DFT results

compound & space group & theory & volume [Å³/atom] \\
\hline
Ni3Si & Pm-3m & DFT-HSE06 & 10.4 \\